Computed values

compound & case & method & remark & result \\
\hline
elementary step N$_{2}$O* → N$_{2}$* + O* on EtCp-covered Rh(111) (1.9 EtCp nm⁻²) & surface cell area 1.57 nm² & rev-vdW-DF2 & this method missed its lab check on clean surfaces' barriers; no saddle was found on the path & barrier along the proposed path, relative to the adsorbed reactant 0.00 eV; highest energy on the proposed pathway, referenced to products adsorbed on separate slabs 2.23 eV; barrier along the proposed path, relative to the gas-phase reactant -0.85 eV \\
the reaction Al(iPr-amd)I* → Al(iPr-amd)* + I* on Al-terminated NiAl(100) & iPr-amd: N,N'-diisopropylacetamidinate & optB88-vdW//rev-vdW-DF2 & the same calculation in rev-vdW-DF2 missed its lab check; the barrier may be far too high, as the top wasn't joined to the reactant; no saddle, as the path falls straight to the products & barrier along the proposed path, relative to the adsorbed reactant 0.37 eV \\
the reaction Cu(CH3N(CH2)CH2CH(CH3)O)(dmap)* → Cu(dmap)* + CH3N(CH2)CH2CH(CH3)O* on Al/Cu-terminated θ-CuAl2(101) & dmap: 1-dimethylamino-2-propoxide & RPBE//rev-vdW-DF2 & the surface itself rearranges; no saddle was found on the path & barrier along the proposed path, relative to the adsorbed reactant 0.03 eV \\